Simulation summary

Formula; Space group; System; Method; Remark; Result
indium(III) nitride (10-10) surface; -; 12.2 Å thick; PBE; doubtful: it includes the strain energy of another functional's geometry; surface energy σ 1.29 J/m^2
Ti3Ta3Al2C4; P-3m1, trigonal; neutral missing Ti atom (3-fold site), 48-site supercell; r²SCAN; -; density of electronic states g(E) within roughly 0.4 eV on either side of the Fermi level 0.333 states/eV per atom
Ba2TaZrO6; P4/mmm, tetragonal; neutral missing O atom (next to 2 Zr), 30-site supercell; LDA; -; density of electronic states g(E) within roughly 0.4 eV on either side of the Fermi level 0.258 states/eV per atom
HfZrS4; C2/m, monoclinic; nanosheet, 1 monolayer; HSE06@PBE; -; computed electronic band gap 2.23 eV